First-principles data

compound	space group	case	method	result
AuZn2Al6	P-62m	-	MACE-MPA-0 (machine-learned potential)	incompressibility 73 GPa
Rb2LuScS4	P2/m	-	DFT-PBEsol	εs 14
HgCd3SeTe3	R3m	-	DFT-r2SCAN	atomic volume 34 A^3/atom
Cs4BeAs2	No. 166	on the lattice of Cs4BeP2	DFT (LDA)	calculated Eg^dir 1.550 eV